- NbMo3S7Se in Pm, -1.5% biaxial strain in the (001) plane: rev-vdW-DF2 density of states within about 0.4 eV of the Fermi energy 0.323 states/eV per atom, strain-induced change in total energy 7.223 meV atom⁻¹, avg. in-plane stress (+ = tension) -3.958 GPa
- V2RuCoSi2 in Pmn21, +2.4% shear strain between [010] and [001]: GGA-PBE density of states within about 0.4 eV of the Fermi energy 0.923 states/eV per atom, strain-induced change in total energy 2.330 meV atom⁻¹, shear stress 2.421 GPa
- HfNb2C3 in C2/m: GGA-PBE density of states within about 0.4 eV of the Fermi energy 0.317 states/eV per atom, energy relative to the C2/m ordering with 44% unlike pairs 3.009 meV atom⁻¹
- Zr4GeSb7 in Pm, -0.8% biaxial strain in the (001) plane: LDA density of states within about 0.4 eV of the Fermi energy 0.295 states/eV per atom
- In4Ga2As3Sb3 in Amm2, at 6 GPa: PBE+D4 density of states within about 0.4 eV of the Fermi energy 0.327 states/eV per atom
- MnCoGa2 in I4/mmm, -2.25% uniaxial strain along [001]: GGA-PBEsol density of states within about 0.4 eV of the Fermi energy 0.692 states/eV per atom, highest spin magnetic moment among all atomic sites 2.508 Bohr magnetons, strain-induced change in total energy 1.535 meV atom⁻¹, uniaxial stress (tension positive) -1.445 GPa
- PbRuO4 in P-421m: GGA-PBE (remark: doubtful: the average over energy may be far from the value at the Fermi level itself, and can even change the other way) density of states within about 0.4 eV of the Fermi energy 0.406 states/eV per atom
- Pd3NiSi8 in Cmmm, on the lattice of Co3NiSi8: r²SCAN density of states within about 0.4 eV of the Fermi energy 0.246 states/eV per atom
- TaNbMo2S8 in Pm, -3.6% uniaxial strain along [010]: GFN1-xTB (tight binding) density of states within about 0.4 eV of the Fermi energy 0.542 states/eV per atom, strain-induced change in total energy 10.69 meV atom⁻¹, uniaxial stress (tension positive) -6.271 GPa
- Co in Fm-3m, no spin: LDA density of states within about 0.4 eV of the Fermi energy 2.171 states/eV per atom
- FeSb2 in Pa-3: r²SCAN density of states within about 0.4 eV of the Fermi energy 0.720 states/eV per atom, spin polarization ratio near the Fermi energy -55.07 %, highest spin magnetic moment among all atomic sites 2.042 Bohr magnetons
- WSMoO9 in P2/m: GGA-PBE (remark: doubtful) density of states within about 0.4 eV of the Fermi energy 0.219 states/eV per atom
- GeCo in Pm-3m, spins ferromagnetic: LDA (remark: doubtful) density of states within about 0.4 eV of the Fermi energy 0.651 states/eV per atom, spin polarization ratio near the Fermi energy -26.53 %
- Al4HfNbC5 in R3m: GGA-PBE density of states within about 0.4 eV of the Fermi energy 0.198 states/eV per atom
- PdCuSn2 in P-3m1: WC density of states within about 0.4 eV of the Fermi energy 0.373 states/eV per atom
- TiRuIr2Si8 in Cmmm, at 12 GPa: GGA-PBEsol density of states within about 0.4 eV of the Fermi energy 0.302 states/eV per atom